We ran r2SCAN, against HSE06's band edges on a vacancy on the oxygen sublattice in Ba₂Ta₆O₁₅(TeO₃)₂ (space group No. 12) and found that its oxygen-vacancy donor ionization energy (E_C − E_D) is 0.83 eV and its ionization energy of the deepest defect level, measured from the nearer band edge is 0.83 eV.
We ran DD-r2SCANH with spin-orbit coupling on ordered Mg₀.₂₅Cd₀.₇₅Te (space group No. 215) and found that its energy by which the lowest direct gap exceeds the band gap with the DD-r2SCANH functional is 0.00 eV.
When ordered Cs₀.₇₅Na₀.₂₅O₂ (space group No. 121) is calculated with r2SCAN+rVV10 (remark: with most of the surface rearranged), the elongation of the equilibrium morphology is 1 and the A({001})/A_total from the Wulff construction is 0.0 %.
We ran r2SCAN meta-GGA on a neutral vacancy on the lanthanum sublattice in LaPtGaH₂ (space group No. 194) (La-rich) and found that its energy of formation is 4.00 eV.
We ran GW (G0W0 from r2SCAN) on MgP₂ (space group No. 33) and found that its computed band gap is 2.30 eV.
When Ca₂Cu₂HfS₅ (space group No. 12) is calculated with HSE06 hybrid DFT, the formation energy is -1.48 eV atom⁻¹.
We ran r2SCAN meta-GGA on the (11-20) surface of GeSb3Se6 (space group R3) and found that its E_surf is 0.17 J/m2.
We ran r2SCAN meta-GGA on the Pb₂HfZrO₆ (010) surface (space group No. 8) (another cut) and found that its E_surf is 1.02 J/m2.
We ran r2SCAN meta-GGA on the Zr₆CoGa₂ (101̄0) surface (space group No. 189) and found that its E_surf is 1.76 J/m2.
We ran rev-vdW-DF2 on Ne₆₃Tl (space group No. 225) (remark: the magnetic order is undecided) and found that its net spin moment is 0.02 μ_B/atom.
When Co₁₅Sn(CO₃)₁₆ (space group No. 148) is calculated with r2SCAN+U, the maximum local moment m_max is 2.66 μ_B, the μ_0M_s is 0.05 T and the E(lowest non-FM order) − E(FM) is -6 meV per magnetic atom.
When the (202̄3) face of dimolybdenum nitride (Mo₂N) (space group No. 194) is calculated with r2SCAN meta-GGA, the E_surf is 3.01 J/m2.